Within GGA-PBEsol, Al2InGa3AsN5 [P3] is found to have an average volume per atom of 13.1 Å3/atom. Within HSE, Pb2ScTaO6 [Amm2] is found to have a calculated maximum gap around the Fermi energy of 3.915 eV and a calculated ε(lowest unoccupied) − ε(highest occupied) of 3.915 eV. Within PBE+D3(BJ), neutral interstitial N (N_{i}) in Ga2NAs [P-4m2] (32-atom supercell) is found to have a largest atomic spin magnetic moment of 0.296 Bohr magnetons. Within GGA-PBEsol, the (100) Ru2GeSi surface [P21] (4.8 Å thick layer) is found to have a mean nearest-neighbour (NN) spacing of 2.415 Å, a separation of the film's two opposite outermost atomic planes of 3.281 Å and a minimum distance between any two atoms of 2.360 Å. Within PET-OMat-S (machine-learned potential), GaAl2AsSb2 [P3m1] is found to have an elastic stiffness constant C44 of 27.61 GPa, a Poisson's ratio ν_H in the Hill approximation of 0.252, an empirical Vickers hardness estimate of 4.660 GPa, a polycrystalline P-wave velocity of 4.601 km s⁻¹, a shear sound speed (polycrystalline) of 2.650 km s⁻¹ and a Debye characteristic temperature from elastic data of 289.1 K. The (010) surface of AuCu3Sn4 [C2/m] (8.4 Å film) was studied in PET-OMat-S (machine-learned potential), where its surface energy σ equals 0.74 J m-2. hcp Ti was studied in r²SCAN, where its electronic DOS in a window of about ±0.2 eV centered on the Fermi energy equals 0.899 states/eV per atom and its Fermi-surface average of v_F equals 3.160 10⁵ m/s. A Te substitutional on Sb (TeSb) in CaZn2Sb2 [P-3m1] (1 out of 12) was studied in vdW-DF-cx (remark: doubtful: it includes the strain energy of another functional's geometry), where its substitution energy equals 0.03 eV. Within GGA-PBEsol, a S substitutional on P (SP) in MnCoP [Pnma] (S doping level: 12.5%) is found to have a cell parameter a of 5.799 Å, a unit-cell parameter b of 3.403 Å, a unit-cell parameter c of 6.586 Å, a ⟨d_NN⟩ (dopant site, 9-fold coordination) of 2.327 Å and an atomic volume change ΔΩ/Ω_0 of -0.013 %. A sheet of Ti2CO2 [I-4m2] (2 monolayers) was studied in optB88-vdW, where its hole eff. mass (directional harmonic avg.) equals 3.679 m0. Within MS2, the (11-20) surface of α-GeTe [R3m] (8.5 Å film) is found to have a conduction band minimum below the vacuum level of 4.17 eV. Experimentally, GeTe (R3m) has an electron affinity of 4.2 eV (2e+20 carriers per cm³, from Al-Al2O3-GeTe junction, tunnelling). A (11-20) film of InAl2N3 (roughly 10 angstroms thick, using the ordered phase's crystallographic axes, outermost indium atoms replaced by scandium) was studied in r²SCAN, where its conduction band minimum below the vacuum level equals 2.66 eV. Within WC, a neutral He interstitial in gray As [R-3m] (32-atom cell) is found to have an electronic DOS in a window of about ±0.4 eV centered on the Fermi energy of 0.143 states/eV per atom. Within HSE, InGaZnO4 [R3m] is found to have a calculated energy band gap of 3.10 eV. In the lab, InGaZnO4 (phase not stated) shows a band gap of 3.4 eV. The (010) surface of PtNiGe2 [Pmc21] (12.1 Å film) was studied in GGA-PBEsol, where its WF equals 4.69 eV. Within PET-OMAD-S (machine-learned potential), Zr2Hf2C3N [I4/mmm] is found to have a G_VRH of 161.2 GPa, a polycrystalline Young's modulus (Hill) of 391.3 GPa, a highest Gamma-point phonon wavenumber of the calculated cell of 610.4 cm-1 and a mixing enthalpy with respect to P4/mmm ZrHfN2 and P4/mmm ZrHfC2 of -59.84 meV/atom. the (100) LaCuAl3 surface [I4mm] (10.6 Å thick layer) was studied in GGA-PBEsol, where its electronic DOS in a window of about ±0.2 eV centered on the Fermi energy equals 0.512 states/eV per atom. Cu3TaSe3S [R3m] was studied in DFT-LDA (remark: doubtful: it includes the strain energy of another functional's geometry), where its mixing enthalpy with respect to P-43m Cu3TaSe4 and P-43m Cu3TaS4 equals -4.279 meV/atom. Within r²SCAN, the (11-20) InGa2AsSb2 surface [P3m1] (8.8 Å thick layer) (remark: doubtful: it includes the strain energy of another functional's geometry) is found to have a surface energy σ of 0.43 J m-2. The (100) surface of WMoN2 [Imm2] (5.7 Å film) was studied in PET-OMAD-S (machine-learned potential), where its surface energy σ equals 1.91 J m-2. Within DFT-LDA, Ag substituting for Au (next to 8 Cu and 4 Pd) in PdAu2Cu5 [P4/mmm] (1 in 8) is found to have an electronic DOS in a window of about ±0.4 eV centered on the Fermi energy of 0.279 states/eV per atom. Within GGA-PBE, a (110) film of InBi (about 10 Å thick, with As for the outermost Bi) is found to have a conduction band minimum below the vacuum level of 4.41 eV. Within DFT-LDA, a neutral Ti vacancy in HfTiVN3 [P3m1] (24-atom cell, from the pure elements) (remark: doubtful: it includes the strain energy of another functional's geometry) is found to have a formation enthalpy of 3.65 eV. YRu2Si2 [I4/mmm] was studied in AM05, where its electronic DOS in a window of about ±0.4 eV centered on the Fermi energy equals 0.508 states/eV per atom.